Computed values

* gallium arsenide, Ir$_{\mathrm{Ga}}$ center, net spin 1 μB at charge +1 and 2 μB at charge 0: HISS (remark: the spin is unsure; from an extrapolated curve; such barriers missed their lab check, and real ones can be far lower) classical barrier for electron capture at charge state +1 (configuration-coordinate diagram) 1.44 eV, ΔE$_{b}$ for hole capture, q = 0 (classical, from potential energy curves along the configuration coordinate) 0.22 eV
* ferroelectric orthorhombic hafnia, O$_{\mathrm{i}}$ center, net spin 1 μB at charge +1 and 0 μB at charge 0: hybrid DFT (HSE06) (remark: one charge is never the lowest (negative U); the carrier changes its orbital on the way; from an extrapolated curve; such barriers missed their lab check, and real ones can be far lower) ΔE$_{b}$ for hole capture, q = 0 (classical, from potential energy curves along the configuration coordinate) 0.03 eV
* zinc selenide, Ti$_{\mathrm{Zn}}$ center, net spin 1 μB at charge +1 and 2 μB at charge 0: DFT (r2SCAN) (remark: such barriers missed their lab check, and real ones can be far lower) classical barrier for electron capture at charge state +1 (configuration-coordinate diagram) 0.21 eV, Marcus electron-capture barrier, q = +1 0.21 eV, ΔE$_{b}$ for hole capture, q = 0 (classical, from potential energy curves along the configuration coordinate) 0.79 eV, hole capture barrier from Marcus theory (initial charge state 0) 0.71 eV
* aluminum arsenide, V$_{\mathrm{Al}}$ center, net spin 2 μB at charge +1 and 3 μB at charge 0, in a metastable form at charge +1: DFT (r2SCAN) (remark: the same atoms are lower as another defect; may be a broken-symmetry spin state; the spin is unsure; one charge would lose its carrier to a band; such barriers missed their lab check, and real ones can be far lower) ΔE$_{b}$ for hole capture, q = 0 (classical, from potential energy curves along the configuration coordinate) 0.13 eV
* gallium antimonide, Cu$_{\mathrm{Ga}}$ center, net spin 1 μB at charge -1 and 0 μB at charge -2: hybrid DFT (HSE06) (remark: depends on the cell's size; from an extrapolated curve; such barriers missed their lab check, and real ones can be far lower) ΔE$_{b}$ for hole capture, q = -2 (classical, from potential energy curves along the configuration coordinate) 0.39 eV
* gallium nitride, Al$_{\mathrm{Ga}}$–V$_{\mathrm{Ga}}$ pair, net spin 1 μB at charge -2 and 0 μB at charge -3: HISS (remark: such barriers missed their lab check, and real ones can be far lower) classical barrier for electron capture at charge state -2 (configuration-coordinate diagram) 0.15 eV, Marcus electron-capture barrier, q = -2 0.17 eV, hole capture barrier from Marcus theory (initial charge state -3) 1.28 eV
* tetragonal SrTiO3 (I4/mcm), Au on Ti's site, net spin 0 μB at charge -1 and 1 μB at charge -2: DD-r2SCAN (remark: one charge is never the lowest (negative U); depends on the cell's size; may include a distortion of the host itself; from an extrapolated curve; such barriers missed their lab check, and real ones can be far lower) ΔE$_{b}$ for hole capture, q = -2 (classical, from potential energy curves along the configuration coordinate) 0.48 eV
* α-aluminum oxide, Hg$_{\mathrm{Al}}$ center, net spin 1 μB at charge 0 and 0 μB at charge -1: DD-r2SCAN (remark: from an extrapolated curve; such barriers missed their lab check, and real ones can be far lower) ΔE$_{b}$ for hole capture, q = -1 (classical, from potential energy curves along the configuration coordinate) 0.50 eV